DFT results

Compound & Case & Theory & Remark & Trap level E$_t$(0/-1) above E$_V$ of monoclinic HfO$_2$ [eV] \\
\hline
interstitial O near the interface of monoclinic HfO2(001) on amorphous SiO2 & 2.3 Å into the monoclinic HfO2 from interface 2, bonded to 3 Hf at charge 0, bonded to 3 Hf at charge -2 & HISS & one site in one model; a metastable level in HSE06; the defect moves or rebonds away from this site; the same calculation in HSE06 missed its lab check & 2.91 \\